Computed values

PBEsol gives Pt₃GeBi₅ (P31m) an energy of formation of -0.2 eV/atom.
PBEsol gives LaYAuZn (P4mm) an energy of formation of -0.6 eV/atom.
PET-OMAD-S+D3(BJ) (machine-learned potential) predicts that Be₄SiC₃N₈ (C2) has an energy of formation of -0.8 eV/atom.
rev-vdW-DF2 gives Ta₂WMoS₈ (P-6m2) an energy of formation of -1.1 eV/atom.